amorphous mixed oxide of indium, gallium and zinc in the atomic proportions 1:4:1, Ga atom (bonded to 4 O at 1.80 to 1.89 Å), defect-free, melt-quenched sample 6 by r²SCAN with semicore states (remark: such values missed their lab check; a learned potential made the glass; the sign means little, as η is near 1) → ⁷¹Ga quadrupolar coupling constant C_Q -12.3 MHz
amorphous Ga-Zn-O with Ga:Zn = 5:1, Ga atom (bonded to 5 O at 1.85 to 2.05 Å), defect-free, melt-quenched sample 5 by r²SCAN with semicore states (remark: such values missed their lab check; a learned potential made the glass) → ⁷¹Ga quadrupolar coupling constant C_Q -19.2 MHz
amorphous In-Ga-O with In:Ga = 1:2, Ga atom (bonded to 4 O; 3.68 Å from the defect) at an O vacancy (charge +2; the missing O was bonded to 2 In and 1 Ga; nearest metals Ga at 2.1 Å, In at 2.2 Å, In at 2.4 Å, Ga at 2.9 Å and Ga at 3.4 Å) by r²SCAN (remark: such values missed their lab check; a learned potential made the glass) → ⁷¹Ga quadrupolar coupling constant C_Q 11.7 MHz, EFG tensor asymmetry 0.49